First-principles data

- ScInGa2O6 (R3), Sn substituting for Ga (site 2 of 2), 25% Sn: PW91 (remark: doubtful) net spin magnetisation per cell 0.002 Bohr magnetons, max. atomic spin moment ms 0.001 Bohr magnetons
- Sr2AlNbO6 (P4/mmm): GGA-PBEsol volume per atom 11.9 Å³/atom
- LuBa2Cu3O6 (P4/mmm), (101) facet, 10.9 Å thin film: r2SCAN+D4 (remark: doubtful: it includes the strain energy of another functional's geometry) surface energy per unit area 1.17 J m-2
- La3Al11 (Immm): PBE+D3(BJ) electronic density of states near the Fermi level (within about 0.4 eV) 0.342 states/eV per atom